[r2SCAN + SOC] InHg (space group R-3m), crystal structure from r2SCAN: average carrier speed at the Fermi level = 14.1 ×10⁵ m/s
[r2SCAN + SOC] Rh₇Mg₄P₆ (space group Im-3m), crystal structure from r2SCAN: average carrier speed at the Fermi level = 3.48 ×10⁵ m/s